Simulation summary

## aluminium antimonide (AlSb), $\mathrm{Ga_{Al}}$ defect, using elemental reference phases for the atomic chemical potentials
rev-vdW-DF2 with HSE06 band edges results
remark: not checked against measurements
formation energy (E$_F$ = E$_g$/2): 0.11 eV
most stable charge state with the Fermi level at midgap: 0.00 e